Compound, Case, Functional, Remark, "Core-level Hf 4f7/2 binding energy (from the vacuum level of the adsorbate-free surface, calibrated to one measured line) [eV]"
bare monoclinic HfO2(001), "surface Hf atom (bonded to 4 O, and to F of the adsorbate; 0.9 Å below the adsorbate-free surface's top heavy atom) beside intact adsorbed BF3, coverage 0.95 per nm²", HSE06 ΔSCF on r²SCAN+rVV10 geometries, "its lab check passed, but had no case like this; the surface is metastable, as it has a lower form; partly dissociated, with a bond stretched by over 18%; its calibration, in a metal, may not carry over; at best metastable, as a reacted form is lower; a bond of the surface opens; less sure for a transition metal in a compound", 22.40